First-principles data

Task: estimate the HSE06 hybrid DFT result for Rb2PdAs2 [Cmcm].
Answer: calculated band gap 1.57 eV

Task: estimate the r2SCAN meta-GGA result for Mg2OsH6 [R-3].
Answer: energy above competing phases -122 meV/atom